{"formula": "Hf2S3Te", "sg": "C2/m, #12", "case": "2D sheet, 2-layer stack", "xc": "r2SCAN+D3(BJ)", "cleavage energy [J/m²]": 0.35}
{"formula": "InGaSSe", "sg": "Cm", "case": "sheet, 1 layer", "xc": "PET-OMat-S+D3(BJ) (machine-learned potential)", "cleavage energy [J/m²]": 0.38}
{"formula": "HfPt2S3Se3", "sg": "Cm", "case": "sheet, 3 layers", "xc": "MACE-MPA-0+D3(BJ) (machine-learned potential)", "cleavage energy [J/m²]": 0.60}
{"formula": "RuInI6", "sg": "C2, #5", "case": "2D sheet, 1L", "xc": "MACE-MPA-0+D3(BJ) (machine-learned potential)", "cleavage energy [J/m²]": 0.29}